Calculated properties

Crystal & Case & Method & d(Mo_mol···N_inh), shortest [Å] & z(Mo, precursor) − z(top heavy atom, undisturbed layer) [Å] & net QTAIM (Bader) charge of the adsorbed species [e] \\
\hline
bare TiN(100) & MoCl5 adsorbed on a full inhibitor layer of 1,2,4-triazole (bound by triazole → C2H2N3* + ½ H2; 5.6 per nm²), 1.78 nm² cell & r2SCAN+rVV10 & 2.28 & 2.2 & -0.05 \\